Task: estimate the r2SCAN meta-GGA result for the (111) facet of CuPS (space group Pnma).
Answer: γ_surf 0.58 J/m2

Task: estimate the r2SCAN meta-GGA result for a neutral Se vacancy in Ca4As2Se (space group I-42d) (Se-rich).
Answer: defect formation enthalpy ΔHf 4.90 eV